Simulation summary

the product complex of the gas-phase protolysis RuClF4 + HCl → RuCl2F3 + HF, quartet
functional: ωB97X-D3(BJ)
H-F bond distance (bond that forms during the reaction): 0.94 angstrom
Mayer bond order of the new H–F bond made by the reaction: 0.90

the transition state of the gas-phase protolysis ReF6 + HCOOH → Re(HCOO)F5 + HF, doublet path
functional: ωB97X-D3(BJ)
bond-forming H···F distance: 0.97 angstrom
BO_Mayer(H–F) of the forming bond: 0.84

TS of the protolysis TiF4(g) + CH3CH2OH(g) → Ti(CH3CH2O)F3(g) + HF(g), reaction path with spin multiplicity 1
functional: ωB97X-D3(BJ)
bond-forming H···F distance: 1.12 angstrom
BO_Mayer(H–F) of the forming bond: 0.52

product-complex minimum on the gas-phase potential energy surface for the protolysis NbHF4 + H2 → NbH2F3 + HF, spin multiplicity 1
functional: ωB97X-D3(BJ)
H-F bond distance (bond that forms during the reaction): 0.94 angstrom
Mayer bond order of the new H–F bond made by the reaction: 0.91